| Crystal | Symmetry | System | Theory | Remark | Result |
|---|---|---|---|---|---|
| CuC$_2$N$_2$S$_2$ | - | Fe$_{Cu}$ defect in a sheet, substitution level 1/5 | RPBE | not the ground state; doubtful: it includes the strain energy of another functional's geometry | substitution energy E$_{sub}$ -0.99 eV |
| HfTiSi2 | Pmn21 | (100) surface, 3.7 Å film | GGA-PBEsol | - | mean distance to the closest neighbouring atom 2.510 Å; film thickness measured between the outermost atomic centers 2.135 Å; minimum nearest-neighbour distance 2.413 Å |